Computed values

## gaseous FeCp(CO)⁺, quintet, cation of: carbonyl(cyclopentadienyl)iron
ωB97M-V//ωB97X-D3(BJ) results
remark: the singlet is spin-contaminated, so the true gap may differ much; a ground state's spin is unsure
electronic energy difference (singlet minus quintet): 0.59 eV

## SiFCH3 adsorbed on the Ni/Si termination of NiSi(111)
rev-vdW-DF2 results
Bader charge on the adsorbate (net): 0.06 e
work function shift on adsorption at 1 adsorbate per 1.16 nm²: -0.21 eV
upper end of the adsorbate's harmonic vibrational spectrum: 3039 cm^-1

## bixbyite In2O3, Cr substitutional on In (Cr(In)), charge +1, spin 1, on the In site with 6 O at a mean 2.19 Å, about C2 symmetry, nucleus: In with 6 O at 2.16 to 2.30 Å, 3.35 Å from the atom with the most spin, mean of 2 alike
HSE06 results
remark: the isotropic part lacks core polarization
A(¹¹⁵In) principal value (smallest in magnitude): 37.5 MHz
principal ¹¹⁵In hyperfine coupling constant of intermediate magnitude: 37.7 MHz
A(¹¹⁵In) principal value (largest in magnitude): 41.2 MHz

## Ca7Ni4Sn13 (P4/m, no. 83), at the r2SCAN equilibrium geometry
r2SCAN with spin–orbit coupling + Boltzmann transport with a constant mean free path results
remark: the same calculation in r2SCAN missed its lab check; so anisotropic that a polycrystal's value can lie far from the mean
single-band carrier concentration at 295 K from the absolute value of the mean R_H: 0.513 ×10²² cm⁻³
μ_H/λ at 295 K (mean free path λ in nm): 4.00 cm² V⁻¹ s⁻¹

## wurtzite GaN with Sc on 41.7% of the cation sites, (0001) film at -1% biaxial strain, one quasi-random Ga28Sc20N48 cell, single domain
PBEsol results
remark: not checked against measurements
e33: 1.55 C/m²
e31: -0.59 C/m²
e15: -0.30 C/m²
e31,f: -1.49 C/m²

## BH2F* dissociation to BH2* + F* at the (111) surface of rhodium
harmonic transition-state theory on r2SCAN+rVV10//rev-vdW-DF2 results
remark: the same calculation in rev-vdW-DF2 missed its lab check on barriers; the path may rise further; only an estimate, as no saddle converged; the slab's lower magnetic state isn't used
log10 k_fwd (s⁻¹) at 200 °C: 12.2
log10 k_fwd (s⁻¹) at 300 °C: 12.2
log10 k_fwd (s⁻¹) at 400 °C: 12.2
log10 of the reverse rate coefficient in s⁻¹ per surface site at 300 °C, for unit coverages of the reacting species: 5.1
log10 of the reaction probability per incident gas molecule at 300 °C: -0.5

## amorphous Si3N4 with 4.3 NH2 and 4.3 NH per nm², F atom (bonded to Si of the surface; F-surface Si 1.65 Å) of reacted XeF2 (split into Xe (with no bond to the surface) and 2 × F (on Si)), coverage 0.86 per nm²
PBEsol ΔSCF on r2SCAN+rVV10 geometries results
remark: not checked against measurements; one small patch, and a learned potential made the glass; the surface is metastable, as it has a lower form; other products may be lower
ΔE_B(F 1s) relative to Xe-bonded F in XeF2 gas: -2.34 eV

## glassy InGaZnO4, O atom (bonded to 2 In and 2 Zn at 1.96 to 2.42 Å), quenched, defect-free, sample ID 3
LAK on r2SCAN geometries results
remark: such values missed their lab check; a learned potential made the glass
C_Q(¹⁷O): 2.87 MHz

## HCl adsorbed on bare Pt(111), coverage 0.94 per nm², intact
r2SCAN+rVV10 results
remark: at best metastable, as a reacted form is lower in r2SCAN+rVV10
surface deformation energy: 0.01 eV
distortion energy of the adsorbate, E_dist,ads: 0.01 eV
ΔE_int of the deformed adsorbate and slab: -0.37 eV
non-local van der Waals contribution to the adsorption energy: -0.18 eV
ΔZPE of adsorption: 0.02 eV
highest normal-mode wavenumber of the adsorbate in the harmonic approximation: 2700 cm^-1

## polar orthorhombic (Pca21) Hf0.5Zr0.5O2, (111) epitaxial film, biaxial strain of +3%, alloy modelled by one Hf16Zr16O64 SQS, spatially uniform switching where the spacer layers turn polar and the polar layers turn into spacers
HSE06 on r2SCAN+rVV10 geometries results
remark: not checked against measurements; may be too low, as this method's own top may lie elsewhere; another path to the same state is lower
activation barrier for ferroelectric switching: 14.3 meV per formula unit

## HCl attack on a NbO(OH)2-ONbO(OH)2 cluster representing Nb2O5 with Nb–O bond rupture in aqueous medium, 3 extra explicit H2O, [preassociated etchant] = 1 M, via initial coordination of the entering group to the metal
ωB97M-V/SMD//B3LYP-D4 results
remark: this method missed its lab check; includes the metal's uptake of water; the metal may hold too few waters; forms with a further bridge, which can be much lower, were left out
electronic energy of the entrance-channel complex relative to the separated-reactant asymptote: -105.6 kJ mol⁻¹
electronic energy change from the separated reactants to the first transition state (forming the Nb-Cl bond): -73.5 kJ mol⁻¹
electronic energy ΔE of intermediate 1 (bond unbroken, new ligand other than H₂O on the metal centre) with respect to the free reactants: -130.5 kJ mol⁻¹
electronic energy of the transition state involving 2 hydrogen transfers (TS2) referenced to the infinitely separated reactants: -68.7 kJ mol⁻¹
electronic energy of IM2 (uncleaved, with a new non-water group attached to the metal) relative to the sum of the isolated reactant energies: -103.6 kJ mol⁻¹
electronic energy ΔE of the third TS (rupture of the Nb–O bond) measured from the isolated reactants: -65.3 kJ mol⁻¹

## gas-phase dissociative electron attachment e⁻ + Ti(NH2)2(NMe2)2 → Ti(NH2)2(NMe2) + NMe2⁻
r2SCAN-D4//ωB97X-D3(BJ) results
remark: not checked against measurements
E_th (thermochemical, 0 K): 2.80 eV